Relaxed structures from a DFT study of the aqueous cleavage of the Si-O bond of SiF3-OSi(OH)3 (a cluster model of SiO2) by acid hydrolysis with H3O⁺; 4 further explicit waters

They can include metastable forms and fragments. Learned potentials proposed many of the starting structures.

The reactants' complex (3 F, 14 H, 9 O and 2 Si atoms, charge +1, singlet), relaxed in B3LYP-D4 in a continuum of water:
28
pbc="F F F"
O -0.69 1.675 -1.709
Si 0.77 1.037 -1.411
O 1.849 1.46 -2.552
O 1.431 1.542 -0.013
O 0.622 -0.598 -1.363
Si 0.288 -2.115 -1.613
F -1.141 -2.563 -1.096
F 1.383 -3.107 -1.041
F 0.256 -2.41 -3.178
O -1.537 -0.092 1.595
O 2.594 -0.464 1.561
O -0.282 2.19 1.983
O -2.773 0.225 -0.701
O 0.28 -1.793 1.31
H -1.492 1.197 -1.386
H 1.705 1.183 -3.47
H 0.831 1.85 0.712
H -1.091 0.793 1.78
H -2.035 -0.004 0.722
H 2.346 0.282 0.971
H 1.174 -1.375 1.456
H 3.348 -0.892 1.126
H 0.127 2.281 2.859
H -0.824 2.987 1.862
H -3.635 0.669 -0.629
H -2.945 -0.602 -1.182
H 0.221 -2.543 1.922
H -0.78 -0.816 1.485

The products' complex (3 F, 14 H, 9 O and 2 Si atoms, charge +1, singlet), relaxed in B3LYP-D4 in a continuum of water:
28
pbc="F F F"
O 1.522 -0.554 1.246
Si 0.303 0.414 1.776
O -0.031 0.184 3.354
O 0.849 1.954 1.615
O -0.99 0.077 0.866
Si -2.029 -2.59 0.428
F -1.162 -2.595 1.761
F -2.722 -4.029 0.402
F -3.262 -1.604 0.613
O 1.158 -1.384 -1.275
O -1.235 -2.407 -0.929
O -1.678 1.3 -1.455
O 0.786 0.979 -2.27
O 2.042 2.613 -0.792
H 2.377 -0.547 1.703
H -0.481 -0.628 3.633
H 0.348 2.689 2.003
H 0.989 0.037 -1.946
H 1.471 -1.184 -0.355
H 1.802 -1.991 -1.673
H -0.324 -2.001 -1.047
H 2.997 2.447 -0.747
H -2 2.215 -1.403
H -2.359 0.808 -1.943
H -0.185 1.142 -2.043
H 1.339 1.638 -1.683
H -1.223 0.568 0.042
H 1.698 2.447 0.118

An intermediate (3 F, 14 H, 9 O and 2 Si atoms, charge +1, singlet), relaxed in B3LYP-D4 in a continuum of water:
28
pbc="F F F"
O 1.57 -1.592 -0.586
Si 0.946 -1.706 0.929
O -0.536 -2.412 0.745
O 1.969 -2.611 1.809
O 0.598 -0.268 1.567
Si 1.186 1.282 1.615
F 1.569 1.919 3.068
F -0.402 1.891 1.813
F 2.794 0.763 1.428
O -2.391 1.351 0.106
O 1.298 2.188 0.197
O -2.188 -1.057 -0.801
O -0.209 -0.502 -2.422
O -0.502 1.958 -1.619
H 2.49 -1.303 -0.7
H -0.586 -3.358 0.536
H 1.861 -2.679 2.77
H 0.24 2.106 -0.922
H -1.808 1.534 0.88
H -1.665 -1.61 -0.138
H -3.242 1.788 0.27
H 0.531 -0.925 -1.923
H -0.332 1.046 -2.031
H -2.354 -0.141 -0.379
H -0.124 -0.768 -3.352
H -1.537 -0.892 -1.56
H 2.171 2.15 -0.225
H -1.343 1.848 -1.074

An intermediate (3 F, 14 H, 9 O and 2 Si atoms, charge +1, singlet), relaxed in B3LYP-D4 in a continuum of water:
28
pbc="F F F"
O 1.76 -1.676 1.319
Si 0.125 -1.64 1.217
O -0.548 -3.074 1.58
O -0.554 -0.536 2.23
O -0.214 -1.061 -0.245
Si -0.036 -1.135 -1.866
F 1.357 -0.648 -2.535
F -1.351 -1.426 -2.767
F 0.43 -2.73 -1.916
O 0.933 2.13 -0.348
O -0.54 0.674 -1.994
O -2.816 1.244 -0.679
O -1.083 1.819 1.204
O 3.013 0.652 0.375
H 2.194 -2.091 2.081
H -0.182 -3.892 1.208
H -0.54 -0.66 3.192
H 1.228 3.031 -0.556
H 1.746 1.605 -0.077
H -0.243 2.012 0.641
H 0.071 1.288 -1.486
H -1.448 0.867 -1.631
H -3.397 1.953 -1.001
H -3.4 0.493 -0.48
H -0.909 0.945 1.68
H -1.824 1.638 0.539
H 3.565 0.422 -0.389
H 2.664 -0.205 0.705

An intermediate (3 F, 14 H, 9 O and 2 Si atoms, charge +1, singlet), relaxed in B3LYP-D4 in a continuum of water:
28
pbc="F F F"
O 1.46 -0.729 1.389
Si 0.17 0.224 1.735
O -0.322 0.127 3.278
O 0.419 1.794 1.464
O -0.991 -0.361 0.689
Si -1.957 -2.172 0.615
F -1.317 -2.332 2.093
F -2.819 -3.567 0.695
F -3.261 -1.23 0.493
O 1.299 -1.352 -1.275
O -1.101 -2.553 -0.701
O -1.704 1.197 -1.309
O 0.766 0.979 -2.177
O 2.045 2.587 -0.577
H 2.268 -0.67 1.922
H -0.673 -0.717 3.602
H 1.027 2.099 0.747
H 1.023 0.033 -1.865
H 1.613 -1.235 -0.348
H 1.955 -1.903 -1.732
H -0.287 -2.056 -0.952
H 2.006 3.531 -0.806
H -1.994 2.093 -1.069
H -2.405 0.833 -1.876
H -0.202 1.108 -1.925
H 1.302 1.631 -1.612
H -1.308 0.257 -0.039
H 2.989 2.384 -0.46
